Simulation summary

- RbBiSiS4 in P2_1/c, no. 14, (010) slab, top layer a half layer of S, then a half layer of S and S, from the bulk band edges: HSE06 EA 3.78 eV
- half-Heusler ScPtSb in F-43m, (311) surface, ending in half a plane of Sc over Pt, from the bulk band edges: HSE06 EA 2.74 eV
- MoO3 in Cmcm, (010) surface, ending in O over Mo, from the bulk band edges: HSE06 EA 7.90 eV; vs experiment: MoO3 (Pnma): electron affinity 6.4 eV
- Ba4In6O13 in Iba2, no. 45, (100) slab, top layer a half layer of O, then O, from the bulk band edges: HSE06 EA 4.30 eV
- TiO(SO4) (titanyl sulfate) in C2/c, no. 15, (001) slab, top layer O, then Ti, from the bulk band edges: r2SCAN EA 6.27 eV
- Bi3GaS6 in Cmc2_1, no. 36, (010) slab, top layer 2 S, then S and 3 Bi, from the bulk band edges: HSE06 EA 4.52 eV
- BaPr2MnS5 in I4/mcm, no. 140, (001) slab, top layer a half layer of BaMn, then 2 S, from the bulk band edges: r2SCAN (remark: 4f levels left out) EA 2.17 eV
- RbInS2 in C2/c, no. 15, (110) slab, top layer 2 S, then In, from the bulk band edges: r2SCAN+rVV10 EA 3.00 eV
- double perovskite Ba2CoWO6, (100) slab, top layer a half layer of Ba, then O, from the bulk band edges: HSE06 EA 0.48 eV
- Ga(SO4)F in C2/c, no. 15, (11-1) slab, top layer O, then S, O and 2 O, from the bulk band edges: r2SCAN EA 5.60 eV
- CuP15 in P-1, (1-10) surface, ending in P over P, P, 2 P, P and P, from the bulk band edges: HSE06 EA 4.04 eV
- K4MgW3O12 in P-1, no. 2, (001) slab, top layer a half layer of K, then O, from the bulk band edges: HSE06 EA 0.33 eV
- Sr4Ti5Si4O22 in C2/m, (20-1) surface, ending in half a plane of O over TiO2, from the bulk band edges: HSE06 EA 4.95 eV
- LaPO4 in P21/c, (001) surface, ending in O over 2 O, from the bulk band edges: HSE06 EA 1.03 eV
- TaNiGa in F-43m, no. 216, (110) slab, top layer TaNiGa, then TaNiGa, from the bulk band edges: r2SCAN EA 4.30 eV
- Cs3PuO4(OH)2·3H2O in C2/c, no. 15, (100) slab, top layer a half layer of CsO, then H, from the bulk band edges: r2SCAN EA 2.67 eV